DFT results

YZr3N4 (space group Cmmm), spin-orbit: if heavy by phonons alone in r²SCAN, at 300 K -> resistivity due to phonon scattering at 300 K, calculated with the r2SCAN functional and any correction for spin-orbit interaction 17.64 μΩ-cm, r2SCAN electron mean free path at 300 K, including any spin-orbit correction 5.7 nm
Y4SbSe3 (space group R-3m), spin-orbit: if heavy by the Boltzmann equation for a metal (on r²SCAN's electron-phonon coupling, with PBEsol's spin-orbit correction) -> resistivity due to phonon scattering at 300 K, calculated with the r2SCAN functional and any correction for spin-orbit interaction 48.40 μΩ-cm, phonon-limited electrical resistivity at 300 K in the lowest-resistivity direction 45.95 μΩ-cm, ρ_max/ρ_min over crystal directions 1.18, r2SCAN electron mean free path at 300 K, including any spin-orbit correction 4.0 nm, r2SCAN Drude scattering time τ of electrons at 300 K, including any SOC correction 5.0 fs, electrical resistivity of a square nanowire 8 nm wide at 300 K (r2SCAN, with any SOC correction) 65.2 μΩ-cm